First-principles data

Compound & Symmetry & Functional & Result & experiment \\
\hline
Fe3NiAs4 & P2_1/m & DFT (r2SCAN) & mass per unit volume 7.89 g/cc; crystal binding energy relative to isolated atoms 3.85 eV per atom & - \\
MgBeF4 & Cmcm & DFT (r2SCAN) & mass per unit volume 2.87 g/cc; energy relative to the most stable decomposition products 35 meV per atom; crystal binding energy relative to isolated atoms 5.14 eV per atom & - \\
Ba2BeSi2O7 & P-42_1m & DFT (r2SCAN) & mass per unit volume 4.50 g/cc; energy relative to the most stable decomposition products 57 meV per atom; crystal binding energy relative to isolated atoms 6.24 eV per atom & - \\
NaCaReC2 & Pnma & DFT (r2SCAN) & mass per unit volume 4.94 g/cc; crystal binding energy relative to isolated atoms 4.94 eV per atom; electronic DOS g(EF) 0.306 per eV per atom & - \\
NaBa3Rh & P6_3/mmc & r²SCAN+rVV10 & mass per unit volume 3.94 g/cc; energy relative to the most stable decomposition products -14 meV per atom; crystal binding energy relative to isolated atoms 2.88 eV per atom; electronic DOS g(EF) 0.79 per eV per atom & - \\
UOS (uranium oxysulfide) & P4/nmm & DFT (PBE) & mass per unit volume 9.79 g/cc; energy relative to the most stable decomposition products -38 meV per atom; crystal binding energy relative to isolated atoms 6.52 eV per atom; electronic DOS g(EF) 2.58 per eV per atom & density = 9.6 g/cm³ (X-ray) \\
ThHfTe5 & P21/m & r²SCAN+rVV10 & mass per unit volume 7.35 g/cc; crystal binding energy relative to isolated atoms 4.70 eV per atom & - \\
Sc4RhPt6Ga6 & Im-3m & DFT (r2SCAN) & mass per unit volume 11.20 g/cc; energy relative to the most stable decomposition products 12 meV per atom; crystal binding energy relative to isolated atoms 5.34 eV per atom; electronic DOS g(EF) 0.47 per eV per atom & - \\